compound	symmetry	case	method	remark	result
HfC	Fm-3m	in tension along [111], other stresses relaxed	r2SCAN meta-GGA	-	smallest Christoffel matrix eigenvalue ρv² over all directions at 12.5% tensile strain 87.4 GPa; smallest Christoffel matrix eigenvalue ρv² over all directions at 15% tensile strain 62.1 GPa
NbAl3	I4/mmm, tetragonal	D0₂₂, (110)[1-10] shear, other stress components relaxed	r2SCAN meta-GGA	-	effective elastic constant of the slowest sound wave at shear strain γ = 14% 55.7 GPa; effective elastic constant of the slowest sound wave at shear strain γ = 17.5% 35.2 GPa
Ni	Fm-3m, cubic	stretched along [211], otherwise unconstrained	DFT (PBEsol)	past the first instability in PBEsol	smallest Christoffel matrix eigenvalue ρv² over all directions at 10% tensile strain -1.2 GPa; smallest Christoffel matrix eigenvalue ρv² over all directions at 12.5% tensile strain -15.2 GPa; smallest Christoffel matrix eigenvalue ρv² over all directions at 15% tensile strain -25.9 GPa
ZrAl3	I4/mmm, tetragonal	D0₂₃, [100] uniaxial tensile stress, other stress components relaxed to zero	r2SCAN meta-GGA	-	smallest Christoffel matrix eigenvalue ρv² over all directions at 10% tensile strain 30.1 GPa
TiAl	P4/mmm, tetragonal	L1_0, shear on (001) along [100] with the remaining stress components relaxed to zero	r2SCAN meta-GGA	run without spin, though a magnetic state lies lower at the highest stress	effective elastic constant of the slowest sound wave at shear strain γ = 14% 15.4 GPa; effective elastic constant of the slowest sound wave at shear strain γ = 17.5% 9.7 GPa
RuSi	Pm-3m, cubic	stretched along [100] with all other stress components relaxed to a constant 4 GPa hydrostatic pressure, stress and strain in excess of their hydrostatic values	r2SCAN meta-GGA	-	smallest Christoffel matrix eigenvalue ρv² over all directions at 7.5% tensile strain 48.9 GPa
Ag	Fm-3m, cubic	stretched along [211], otherwise unconstrained	r2SCAN meta-GGA	-	smallest Christoffel matrix eigenvalue ρv² over all directions at 5% tensile strain 5.9 GPa; smallest Christoffel matrix eigenvalue ρv² over all directions at 7.5% tensile strain 0.1 GPa
GaSb	F-43m	in compression along [111], other stresses relaxed	r2SCAN meta-GGA	past the first instability in r2SCAN	ρv² of the softest acoustic phonon as q → 0 (compressive strain ε = 16%) 12.5 GPa; ρv² of the softest acoustic phonon as q → 0 (compressive strain ε = 18%) -1.9 GPa
WC	P-6m2, hexagonal	WC structure, under uniaxial tensile stress along [0001]	r2SCAN meta-GGA	past the first instability in r2SCAN	smallest Christoffel matrix eigenvalue ρv² over all directions at 15% tensile strain 127.1 GPa; smallest Christoffel matrix eigenvalue ρv² over all directions at 22.5% tensile strain 48.2 GPa